Calculated properties

1. tricobalt nitride (Co3N) in P6322, No. 182: PBEsol+DMFT maximum PM-phase persistent d-shell moment 0.509 μ_B, instantaneous d-shell moment (maximum over sites) 1.553 μ_B, m*/m_band 2.046
2. Ga2Tl2S3Te in Pm, No. 6: revPBE0 theoretical band-gap energy 1.39 eV
3. SnMn2F6 in P-31m: HSE volume per atom 15.3 Å³/atom
4. CoRb3H6 in Fm-3m, No. 225: r²SCAN strong optical absorption onset E_onset at 10 μm⁻¹ 4.397 eV, reflectance (589 nm) 10.15 %, refractive index at 589 nm 1.935, extinction coefficient at 589 nm 0.000, refractive index at 193 nm 1.372, extinction coefficient at 193 nm 0.794
5. Rh8HfCd3 in P3m1, No. 156: HSE theoretical band-gap energy 0.00 eV
6. NbCo3Ge2 in P4/mmm: GGA-PBEsol volume per atom 12.3 Å³/atom
7. NbPbNO2 in P4/mmm, No. 123, at 12 gigapascals: LDA volume per atom 12.3 Å³/atom
8. SnCoIrCu in F-43m, No. 216: GGA-PBEsol density of states within about 0.2 eV of the Fermi energy 0.606 states/eV per atom, Fermi velocity averaged over the Fermi surface 3.659 10⁵ m/s
9. Bi4Cu3Mg3 in P-43m, No. 215: r²SCAN volume per atom 26.4 Å³/atom
10. PtMnSrAs2 in F222, No. 22: GGA-PBEsol volume per atom 19.8 Å³/atom
11. WTaS2Se2 in R3m, No. 160: r2SCAN+D3(BJ) formation energy -0.93 eV per atom
12. NiPt6Mn in P4/mmm, No. 123: r²SCAN (remark: doubtful) volume per atom 14.7 Å³/atom
13. Ni8Pt4Co in C2/m, No. 12: optPBE-vdW density of states within about 0.4 eV of the Fermi energy 1.435 states/eV per atom, spin polarization P close to the Fermi level -47.73 %, maximum atom-resolved spin moment 1.763 μ_B
14. LaYFe2CSi2 in Cm, -2.4% uniaxial strain along [010]: WC density of states within about 0.2 eV of the Fermi energy 0.445 states/eV per atom
15. ZnAgKO2 in C2/m, No. 12: GAM (remark: doubtful: it includes the strain energy of another functional's geometry) formation energy -0.73 eV per atom
16. Cd5SeTe4 in I-4, No. 82: PBEsol+D3 hole eff. mass (directional harmonic avg.) 0.157 m0
17. titanium diselenide (TiSe2) in P63/mmc, No. 194: RPA@r2SCAN total-energy difference E − E_R-3m 118.8 meV per atom
18. Ce2CuRuSi2 in P-4m2: GGA-PBEsol net spin moment 0.20 μ_B/atom
19. Bi4STe5 in Cm, No. 8, applied [010]–[001] shear of +2.25%: rev-vdW-DF2 theoretical lowest direct band-gap energy E_dir 0.293 eV
20. C6H10Cl4N4Sn in P-1, No. 2: LDA theoretical band-gap energy 1.58 eV
21. TiVCSi in P-3m1: GGA-PBEsol wavenumber of the lowest-lying optical phonon at the Brillouin zone centre (negative if imaginary) 128.9 cm^-1
22. C14H12Br4 in P-1, No. 2, at 0.5 gigapascals: rVV10 me* 0.91 m0
23. Hf3VS7Se in P3m1, No. 156: rVV10 crystal density 5.609 g/cm^3, mean nearest-neighbour (NN) spacing 2.540 Å, lattice parameter a 3.612 Å, c lattice constant 23.31 Å, mean bond length between the Hf site and its 6 nearest neighbours 2.576 Å
24. Sn4H8N2S2 in C2/c, No. 15: PBE0 theoretical band-gap energy 3.26 eV